Simulation summary

platinum dioxide (110)/tin dioxide (100) heterostructure by r2SCAN+rVV10 with HSE06 band edges -> valence band offset of PtO₂ with respect to SnO₂ 0.830 eV, conduction band offset of PtO₂ with respect to SnO₂ 0.0902 eV
CaNb₂O₄ (100)/indium arsenide (100) heterostructure by r2SCAN+rVV10 with HSE06 band edges -> valence band offset of CaNb₂O₄ with respect to InAs 0.327 eV, conduction band offset of CaNb₂O₄ with respect to InAs 2.13 eV
Ba₃Be/amorphous zirconia by r²SCAN (remark: a learned potential made the glass; this method failed a lab check: effective work function on HfO₂) -> effective workfunction Φ_eff 3.56 eV
La₄Ti₃O₁₂ (011̄2) with a tantalum ditelluride (201̄) overlayer by r2SCAN+rVV10 -> closest atomic contact across the interface 3.04 angstrom, potential step due to the interface dipole 0.658 eV
Pd₃Sn (111) with a ditantalum silicide (112) overlayer by r2SCAN+rVV10 -> interface separation energy 3.64 J/m², closest atomic contact across the interface 2.39 angstrom, work function difference (Ta₂Si minus Pd₃Sn) -0.556 eV
titanium trisulfide (001) with a rhombohedral copper aluminum oxide (112̄0) overlayer, lattice match 2 by r2SCAN+rVV10 -> interface separation energy 0.493 J/m², closest atomic contact across the interface 2.62 angstrom, potential step due to the interface dipole -0.430 eV
terbium nitride (100) with a copper (100) overlayer by r2SCAN+rVV10 (remark: this method failed a lab check: work of separation) -> interface separation energy 1.95 J/m²
lanthanum oxyselenide (0001) with an indium monoselenide (0001) [P6₃/mmc] overlayer, lattice match 2 by r2SCAN+rVV10 -> interface separation energy 0.295 J/m², closest atomic contact across the interface 3.12 angstrom, potential step due to the interface dipole 0.205 eV